Simulation summary

[DFT (r2SCAN)] InAl2GaBAs5 (space group Cm): calculated direct gap Eg,dir = 0.921 eV
[DFT (PBEsol)] ordered MgSe₀.₂₅Te₀.₇₅ (space group P4̄m2): frequency of the lowest Γ-point optical mode (negative values denote imaginary frequencies) = 42.14 cm^-1, average lattice thermal conductivity at room temperature = 6.862 W/m-K, κL perpendicular to c at room temperature = 7.410 W/m-K, c-axis lattice thermal conductivity at room temperature = 5.767 W/m-K, orientation-averaged phonon thermal conductivity at room temperature for isotopically pure material = 7.074 W/m-K
[DFT (PBEsol)] Ga₂AlN₂Sb (space group P3m1): density of states within about 0.2 eV of the Fermi energy = 0.208 states/eV per atom
[MS-B86bl] Pd₃RuSi₈ (space group Pm3̄m) (remark: doubtful): density of states within about 0.4 eV of the Fermi energy = 0.224 states/eV per atom
[DFT (PBEsol)] Ruddlesden-Popper Sr₃Fe₂O₆, shear strain of +1.5% between the [001] and [110] directions (remark: not the ground state): density of states within about 0.4 eV of the Fermi energy = 0.418 states/eV per atom, electron spin polarization in an energy window around EF = -64.01 %, highest spin magnetic moment among all atomic sites = 3.236 μB, strain energy Es = 0.549 meV atom⁻¹, stress in shear = 0.887 GPa
[PET-OMat-S (machine-learned potential)] AuIrSe2 (space group R-3m) (remark: without LO-TO splitting): top zone-centre optical mode = 267 cm^-1
[DFT-LDA] potassium cesium antimonide (space group Fm3̄m): mean atomic volume = 36.1 Å³ per atom
[PET-OMAD-S (machine-learned potential)] ordered Mg₀.₄Hg₀.₂Zn₀.₄Te (space group R3m), under an applied pressure of 1 GPa: mean atomic volume = 30.7 Å³ per atom
[HISS+SOC] NiCuTe (space group F4̄3m), -3% equibiaxial strain in (001), other strain components zero: calculated electronic band gap = 0.00 eV
[r2SCAN+D3(BJ)] Sb₄O₂S₂TeSe (space group Cm), uniaxially strained by +2% along [010]: calculated direct gap Eg,dir = 1.073 eV
[hybrid DFT (HSE06)] Pt₂Ag₃Au₃ (space group Fmmm): compression modulus = 148 GPa
[r2SCAN+SOC] Au₂ZnSiS₄ (space group I4̄2m): mean atomic volume = 20.3 Å³ per atom
[DSH] hexagonal La2O3 (space group P-3m1): calculated direct gap Eg,dir = 6.494 eV; vs experiment: La2O3 (C-form, Ia-3): optical gap = 5.6 eV (film, onset of strong absorption, UV absorption edge)
[hybrid DFT (HSE06)] Hf₃Fe₂Ni (space group P4/mmm), uniaxially strained by +3% along [100]: density of states within about 0.2 eV of the Fermi energy = 0.658 states/eV per atom, uniaxial stress σ (positive in tension) = 6.013 GPa
[DFT-LDA] Sn₃GeSi₂ (space group Imm2): transverse acoustic velocity vT in polycrystalline form = 2.813 km s⁻¹, Debye temperature from elastic constants = 312.2 K
[hybrid DFT (HSE06)] Lu₂Rh₂Sb (space group Immm): calculated electronic band gap = 0.00 eV
[PET-OMAD-S (machine-learned potential)] LiCdBi (space group F4̄3m): compression modulus = 38 GPa
[PET-OMAD-S (machine-learned potential)] Sr2Mg4BiSb3 (space group Amm2): ΔHf = -0.65 eV atom⁻¹
[hybrid DFT (HSE06)] Cu₂HgSnSTe₂Se (space group Cm) (remark: without LO-TO splitting): top zone-centre optical mode = 307 cm^-1
[DFT (r2SCAN)] TiRhAg₂ (space group I4/mmm), under an applied pressure of 1.5 GPa: density of states within about 0.2 eV of the Fermi energy = 0.414 states/eV per atom, average vF = 4.083 10⁵ m/s
[DFT (r2SCAN)] NiPdAu2Sb8 (space group I4/mmm) (remark: without LO-TO splitting): top zone-centre optical mode = 138 cm^-1
[hybrid DFT (HSE06)] TaZrCN (space group Pmm2): ΔHf = -1.16 eV atom⁻¹
[DFT (PBEsol)] NaGdSe2 (space group R-3m), -2.4% biaxial strain in the (0001) plane: strain component in the direction normal to (0001) = 1.986 %
[DFT (PBEsol)] Y₂ZrCu₃ (space group P3̄m1) (remark: without LO-TO splitting): top zone-centre optical mode = 169 cm^-1